RPBE gives the (111) surface of LaYSn6 (Fm-3m) (slab: large) an adsorption energy of F by RPBE of -1.62 eV, an adsorption energy of NH3 by RPBE of -0.71 eV and an adsorption energy of F less that of NH3 by RPBE of -0.91 eV.